one nitrogen atom introduced into the amorphous Ru72B28 structure, averaged over cells, excluding ZPE; PBEsol on rescaled r2SCAN geometries (remark: not checked against measurements; a most stable site has a host atom moved to another place, and a lower one may have been missed; an unconverged hop may be higher; for H in metallic glasses such barriers are mostly above the measured ones; a learned potential made the glass); diffusion energy barrier 1.62 eV
one oxygen atom introduced into the amorphous Ru46W28N26 structure, single supercell, highest saddle of the minimax percolating path, d(W) = 1.95 Å, d(Ru) = 1.98, 2.00 Å, ZPE-uncorrected; r2SCAN (remark: not checked against measurements; the glass itself settled at a site, which makes this unsure; a most stable site has a host atom moved to another place, and a lower one may have been missed; for H in metallic glasses such barriers are mostly above the measured ones; a learned potential made the glass); diffusion energy barrier 2.11 eV
one boron atom introduced into the amorphous Ti37Al27C36 structure, in one cell, at the highest saddle of the easiest endless path, with nearby atoms Al 2.06, Al 2.10, Ti 2.20, Al 2.31 Å away, without zero-point energy; r2SCAN (remark: not checked against measurements; a most stable site has a host atom moved to another place, and a lower one may have been missed; for H in metallic glasses such barriers are mostly above the measured ones; a learned potential made the glass); diffusion energy barrier 2.42 eV
one oxygen atom introduced into the amorphous Ti38B25N37 structure, in one cell, at the highest saddle of the easiest endless path, with nearby atoms B 1.49, B 1.69, B 1.73, Ti 2.04, Ti 2.61 Å away, without zero-point energy; RPBE on rescaled r2SCAN geometries (remark: not checked against measurements; a site's energy may be too low, if the glass itself settled; a most stable site has a host atom moved to another place, and a lower one may have been missed; for H in metallic glasses such barriers are mostly above the measured ones; a learned potential made the glass); diffusion energy barrier 3.20 eV
one helium atom introduced into the amorphous Ti35Si22N43 structure, single supercell, highest saddle of the minimax percolating path, d(Ti) = 1.93, 2.21 Å, d(N) = 2.25 Å, ZPE-uncorrected; RPBE on rescaled r2SCAN geometries (remark: not checked against measurements; a lowest site has an imaginary mode, so a lower one may exist; for H in metallic glasses such barriers are mostly above the measured ones; a learned potential made the glass); diffusion energy barrier 2.50 eV
one chlorine atom introduced into the amorphous W2C structure, in one cell, at the highest saddle of the easiest endless path, with nearby atoms W 2.26, W 2.32, W 2.36, W 2.43, C 2.58 Å away, without zero-point energy; PBEsol on rescaled r2SCAN geometries (remark: not checked against measurements; the glass itself settled at a saddle, which makes this unsure; a most stable site has a host atom moved to another place, and a lower one may have been missed; for H in metallic glasses such barriers are mostly above the measured ones; a learned potential made the glass); diffusion energy barrier 3.60 eV
one chlorine atom introduced into the amorphous W64B20N16 structure, in one cell, at the highest saddle of the easiest endless path, with nearby atoms W 2.22, W 2.27, W 2.28, W 2.42, W 2.62 Å away, without zero-point energy; PBEsol on rescaled r2SCAN geometries (remark: not checked against measurements; a most stable site has a host atom moved to another place, and a lower one may have been missed; for H in metallic glasses such barriers are mostly above the measured ones; a learned potential made the glass); diffusion energy barrier 3.75 eV
one carbon atom introduced into the amorphous TiSi structure, one cell, migration-limiting saddle on the easiest endless route, neighbours Si 1.89 Å, Ti 1.99 Å, Ti 2.00 Å, Ti 2.08 Å, zero-point energy not included; PBEsol on rescaled r2SCAN geometries (remark: not checked against measurements; a site's energy may be too low, if the glass itself settled; a most stable site has a host atom moved to another place, and a lower one may have been missed; for H in metallic glasses such barriers are mostly above the measured ones; a learned potential made the glass); diffusion energy barrier 2.30 eV